Crystal & Space group & System & Functional & Remark & Result \\
\hline
(11-20) ordered Ba0.75Sr0.25 surface & P-6m2 & 6.4 Å film & HSEsol & - & computed band gap 0.00 eV \\
MoLa2O5 & I4/m & Sb_{Mo} defect, 1 in 4 & r²SCAN & - & largest atomic spin magnetic moment 0.269 μ_B \\
(110) ZnPdRhMg surface & F-43m & 6.4 Å film & PBEsol & - & average DOS within approximately ±0.2 eV of the Fermi level 0.444 states/eV per atom \\
Al5Ag3 & P3m1 & - & HSE06 & - & ΔH_f -0.01 eV per atom \\
InCaSr2N & P4/mmm & Pb_{Sr} defect, 1 in 16 & vdW-DF2 & - & average DOS within approximately ±0.4 eV of the Fermi level 0.816 states/eV per atom \\
ordered HgS0.5Se0.5 & I-42d & - & TM & - & computed band gap 0.00 eV \\
strontium orthostannate (Sr2SnO4) & P4_2/ncm & W_{Sn} defect, 1 in 4 & LDA & doubtful: the moment doesn't fit the electron count, so bands are partly filled on this k-mesh & M_tot per cell 1.887 μ_B; largest atomic spin magnetic moment 1.229 μ_B \\
ordered CuIn0.5Al0.5S0.5Se1.5 & P1 & neutral Cu_{Al} defect, 40-atom cell & B3PW91 & doubtful: the moment doesn't fit the electron count, so bands are partly filled on this k-mesh & computed max. energy gap near E_F 0.889 eV; computed ε(lowest unoccupied) − ε(highest occupied) 0.000 eV; M_tot per cell 0.997 μ_B; largest atomic spin magnetic moment 0.185 μ_B \\
SnAgNb4C2 & P-6m2 & neutral V_{Ag} defect, 32-atom cell & PBEsol & - & average DOS within approximately ±0.4 eV of the Fermi level 0.560 states/eV per atom \\
L12 Fe3Ga & Pm-3m & Hg substituting for Ga, 25% Hg & HLE17 & - & average DOS within approximately ±0.4 eV of the Fermi level 0.665 states/eV per atom; spin polarisation near the Fermi level -57.11 %; M_tot per cell 30.54 μ_B; largest atomic spin magnetic moment 2.643 μ_B \\
Ru2Si & Pnma & Ag substituting for Si, 1 in 8 & PBEsol & - & average DOS within approximately ±0.4 eV of the Fermi level 0.895 states/eV per atom \\
Pd3Pt4Ru & I4/mmm & neutral C_{i} defect, 32-atom cell, from the pure elements & PET-MAD-S 1.6 (machine-learned potential) & - & ΔE_f 1.07 eV \\